Simulation summary

PBEsol gives the (0001) surface plane of AgCu₈ (space group R3̄, rhombohedral) (12.5 Å film) (remark: doubtful) a N(E) within ~0.2 eV of EF of 0.346 states/eV per atom.